First-principles data

[PET-OMat-S (machine-learned potential)] Hf3TiCu2 (Amm2): heat of formation = -0.14 eV per atom
[optB86b-vdW] Sn₂CoAu₄S₇ (C2) (remark: not the ground state; doubtful: it includes the strain energy of another functional's geometry): heat of formation = -0.18 eV per atom